| crystal | space group | functional | result |
|---|---|---|---|
| TiTaSi2As2 | P4mm, no. 99 | DFT (r2SCAN) | Ta quadrupolar coupling constant C_Q (absolute value) 796 MHz; Ta NQR frequency ν_NQR (highest line) 171 MHz; Si-site V_zz -4.13 ×10²¹ V/m²; Si-site field-gradient asymmetry parameter 0.06 |
| SrCuZn11 | C2/m, no. 12 | DFT (r2SCAN) | Cu quadrupolar coupling constant C_Q (absolute value) 2.58 MHz; Cu NQR frequency ν_NQR (highest line) 1.34 MHz |
| LaCo2BC | Cmcm, no. 63 | DFT (r2SCAN) | Co quadrupolar coupling constant C_Q (absolute value) 27.0 MHz; Co NQR frequency ν_NQR (highest line) 5.62 MHz; B-site V_zz 0.63 ×10²¹ V/m²; B-site field-gradient asymmetry parameter 0.65; B quadrupolar coupling constant C_Q (absolute value) 0.621 MHz; B NQR frequency ν_NQR (highest line) 0.332 MHz |
| NaAc2InTe4 | P2/m, no. 10 | r²SCAN+rVV10 | In quadrupolar coupling constant C_Q (absolute value) 1.85 MHz; In NQR frequency ν_NQR (highest line) 0.306 MHz |
| KNaF2 | R-3m | DFT (r2SCAN) | Na quadrupolar coupling constant C_Q (absolute value) 1.67 MHz; Na NQR frequency ν_NQR (highest line) 0.833 MHz; F-site V_zz -0.22 ×10²¹ V/m²; F-site field-gradient asymmetry parameter 0.00 |
| RbKNaAs | P-3m1, no. 164 | r²SCAN+rVV10 | K quadrupolar coupling constant C_Q (absolute value) 1.21 MHz; K NQR frequency ν_NQR (highest line) 0.603 MHz; Na-site V_zz 1.96 ×10²¹ V/m²; Na-site field-gradient asymmetry parameter 0.00; Na quadrupolar coupling constant C_Q (absolute value) 4.94 MHz; Na NQR frequency ν_NQR (highest line) 2.47 MHz |
| Y2CrMnSi2C | Cm, no. 8 | DFT (r2SCAN) | Mn quadrupolar coupling constant C_Q (absolute value) 34.7 MHz; Mn NQR frequency ν_NQR (highest line) 10.1 MHz; C-site V_zz -2.11 ×10²¹ V/m²; C-site field-gradient asymmetry parameter 0.45 |
| Cs2CeInCl6 | Pmmn, no. 59 | r²SCAN+U | In quadrupolar coupling constant C_Q (absolute value) 33.6 MHz; In NQR frequency ν_NQR (highest line) 5.30 MHz |
| AlZr3N2 | P6_3/mmc, no. 194 | DFT (r2SCAN) | N quadrupolar coupling constant C_Q (absolute value) 0.154 MHz; N NQR frequency ν_NQR (highest line) 0.116 MHz |
| C4H16In2N2S7Sb2 | C2/c, no. 15 | r²SCAN+rVV10 | In quadrupolar coupling constant C_Q (absolute value) 71.9 MHz; In NQR frequency ν_NQR (highest line) 11.0 MHz; Sb-site V_zz -26.1 ×10²¹ V/m²; Sb-site field-gradient asymmetry parameter 0.04; Sb quadrupolar coupling constant C_Q (absolute value) 342 MHz; Sb NQR frequency ν_NQR (highest line) 103 MHz |
| SrLaMnTiO6 | P2/c, no. 13 | r²SCAN+U | Ti quadrupolar coupling constant C_Q (absolute value) 8.39 MHz; Ti NQR frequency ν_NQR (highest line) 1.62 MHz |
| Mg6ZnAl | P-6m2, no. 187 | DFT (r2SCAN) | Al quadrupolar coupling constant C_Q (absolute value) 0.676 MHz; Al NQR frequency ν_NQR (highest line) 0.203 MHz |
| CoScO3 | Pnma, no. 62 | r²SCAN+U | Sc quadrupolar coupling constant C_Q (absolute value) 23.2 MHz; Sc NQR frequency ν_NQR (highest line) 4.78 MHz |
| KV2TeO8 | C2/m | DFT (r2SCAN) | V quadrupolar coupling constant C_Q (absolute value) 3.37 MHz; V NQR frequency ν_NQR (highest line) 0.705 MHz; Te-site V_zz 3.48 ×10²¹ V/m²; Te-site field-gradient asymmetry parameter 0.49 |
| La6CoRh | R-3, no. 148 | DFT (r2SCAN) | Co quadrupolar coupling constant C_Q (absolute value) 7.28 MHz; Co NQR frequency ν_NQR (highest line) 1.56 MHz; Rh-site V_zz 0.96 ×10²¹ V/m²; Rh-site field-gradient asymmetry parameter 0.00 |
| CuMgF5 | P21/c | DFT (r2SCAN) | Mg quadrupolar coupling constant C_Q (absolute value) 9.89 MHz; Mg NQR frequency ν_NQR (highest line) 2.78 MHz |
| Cs2CuPS4 | Fddd, no. 70 | r²SCAN+rVV10 | Cu quadrupolar coupling constant C_Q (absolute value) 4.39 MHz; Cu NQR frequency ν_NQR (highest line) 2.19 MHz; P-site V_zz 0.32 ×10²¹ V/m²; P-site field-gradient asymmetry parameter 0.41; S-site V_zz 18.0 ×10²¹ V/m²; S-site field-gradient asymmetry parameter 0.24 |
| AlCrNbO6 | P4_2nm, no. 102 | r²SCAN+U | Cr quadrupolar coupling constant C_Q (absolute value) 30.9 MHz; Cr NQR frequency ν_NQR (highest line) 15.7 MHz; Nb-site V_zz 5.77 ×10²¹ V/m²; Nb-site field-gradient asymmetry parameter 0.05; Nb quadrupolar coupling constant C_Q (absolute value) 44.6 MHz; Nb NQR frequency ν_NQR (highest line) 7.44 MHz |
| Ni3Zn2Al | P4/mmm, no. 123 | DFT (r2SCAN) | Al quadrupolar coupling constant C_Q (absolute value) 0.397 MHz; Al NQR frequency ν_NQR (highest line) 0.119 MHz |
| C7H9CuIN | C2/c, no. 15 | r²SCAN+rVV10 | Cu quadrupolar coupling constant C_Q (absolute value) 31.6 MHz; Cu NQR frequency ν_NQR (highest line) 16.0 MHz; I-site V_zz -25.9 ×10²¹ V/m²; I-site field-gradient asymmetry parameter 0.79; I quadrupolar coupling constant C_Q (absolute value) 431 MHz; I NQR frequency ν_NQR (highest line) 118 MHz |
| CaIrPdSn2 | P4/nmm, no. 129 | DFT (r2SCAN) | Pd quadrupolar coupling constant C_Q (absolute value) 103 MHz; Pd NQR frequency ν_NQR (highest line) 30.9 MHz |
| La2Pd6Al | R-3m, no. 166 | DFT (r2SCAN) | Pd quadrupolar coupling constant C_Q (absolute value) 169 MHz; Pd NQR frequency ν_NQR (highest line) 46.4 MHz; Al-site V_zz -2.54 ×10²¹ V/m²; Al-site field-gradient asymmetry parameter 0.00; Al quadrupolar coupling constant C_Q (absolute value) 9.02 MHz; Al NQR frequency ν_NQR (highest line) 2.71 MHz |
| La2HfIn9 | P4/mmm, no. 123 | DFT (r2SCAN) | Hf quadrupolar coupling constant C_Q (absolute value) 890 MHz; Hf NQR frequency ν_NQR (highest line) 191 MHz |
| Rb2PuTa3O12 | R-3m, no. 166 | r²SCAN+U | Ta quadrupolar coupling constant C_Q (absolute value) 2554 MHz; Ta NQR frequency ν_NQR (highest line) 547 MHz |